Cs4Cd2SnSi (Amm2) (cell parameters taken from Cs4Zn2SnSi) was studied in DFT-HSE06 (remark: without LO-TO splitting), where its highest Γ-point phonon frequency equals 298 cm-1.
KBr3 (P-1) was studied in DFT-PBEsol (remark: without LO-TO splitting), where its highest Γ-point phonon frequency equals 166 cm-1.
LuTaS4 (C2/c) (+1.5% uniaxial strain parallel to [001]) was studied in DFT-HSE06 (remark: without LO-TO splitting), where its highest Γ-point phonon frequency equals 441 cm-1.
Within PET-OMat-S (machine-learned potential), Mn2YBiO6 (R3) (remark: without LO-TO splitting) is found to have a highest Γ-point phonon frequency of 507 cm-1.
Within SevenNet-0 (machine-learned potential), Ti2CAs (R3m) (remark: without LO-TO splitting) is found to have a highest Γ-point phonon frequency of 531 cm-1.
Hf2ZnN (R-3m) (+2.4% biaxial strain in the (0001) plane, other dimensions held) was studied in DFT-PBEsol (remark: without LO-TO splitting), where its highest Γ-point phonon frequency equals 511 cm-1.
Nb4AsP3 (C2) (under biaxial strain of -0.75% in the (001) plane) was studied in DFT-PBEsol (remark: without LO-TO splitting), where its highest Γ-point phonon frequency equals 414 cm-1.
KClF6 (R-3) (+2.25% uniaxial strain along [11-20], other dimensions held) was studied in DFT-r2SCAN (remark: without LO-TO splitting), where its highest Γ-point phonon frequency equals 574 cm-1.
NiSnO2 (P63/mmc) was studied in DFT-PBEsol (remark: not the ground state; doubtful; without LO-TO splitting), where its highest Γ-point phonon frequency equals 468 cm-1.
MgNb2Ni3 (P4/mmm) was studied in HISS (remark: without LO-TO splitting), where its highest Γ-point phonon frequency equals 292 cm-1.
Within DFT-r2SCAN, D019 Fe3Ga (P63/mmc) (+0.8% biaxial strain in the (10-10) plane) (remark: without LO-TO splitting) is found to have a highest Γ-point phonon frequency of 308 cm-1.
Within DFT-PBEsol, Mg2Cd4S3Se3 (Cm) (on the lattice of Mg2Pb4S3Se3) (remark: without LO-TO splitting) is found to have a highest Γ-point phonon frequency of 306 cm-1.
Within PET-OMat-S (machine-learned potential), Cd5Se4Te (R3m) (remark: without LO-TO splitting) is found to have a highest Γ-point phonon frequency of 184 cm-1.
Sr3La2O6 (I4/mmm) was studied in DFT-PBEsol (remark: without LO-TO splitting), where its highest Γ-point phonon frequency equals 589 cm-1.
Within DFT-r2SCAN, CsLi2BiBr6 (R-3) (remark: without LO-TO splitting) is found to have a highest Γ-point phonon frequency of 246 cm-1.
Rb2SiCl6 (Fm-3m) was studied in DFT-r2SCAN (remark: without LO-TO splitting), where its highest Γ-point phonon frequency equals 405 cm-1.
Be2Zn3Se4Te (R3m) (-3% biaxial (11-20) strain at constant perpendicular cell length) was studied in SevenNet-0+D3(BJ) (machine-learned potential) (remark: without LO-TO splitting), where its highest Γ-point phonon frequency equals 550 cm-1.
Within MACE-MPA-0 (machine-learned potential), SrMg2Au (Cmcm) (remark: without LO-TO splitting) is found to have a highest Γ-point phonon frequency of 221 cm-1.
Within DFT-PBEsol, TaRu2Cu (Fm-3m) (remark: without LO-TO splitting) is found to have a highest Γ-point phonon frequency of 201 cm-1.
Within DFT-r2SCAN, kesterite AgCuZnSnSe4 (remark: without LO-TO splitting) is found to have a highest Γ-point phonon frequency of 216 cm-1.
Within MACE-MPA-0 (machine-learned potential), Sn2Mn2S3Te (Pm) (remark: without LO-TO splitting) is found to have a highest Γ-point phonon frequency of 296 cm-1.
Within SOGGA, CdSiN2 (I-42d) (+1.2% biaxial strain in the (001) plane) (remark: without LO-TO splitting) is found to have a highest Γ-point phonon frequency of 895 cm-1.
InGaAl2N3Sb (Pm) was studied in DFT-HSE06 (remark: without LO-TO splitting), where its highest Γ-point phonon frequency equals 828 cm-1.
Within HSE06+D3(BJ), IBr (iodine bromide) (P21/c) (at 1 GPa) (remark: doubtful: it relaxed to a cell whose proportions differ from the given one's by over 8%; without LO-TO splitting) is found to have a highest Γ-point phonon frequency of 246 cm-1.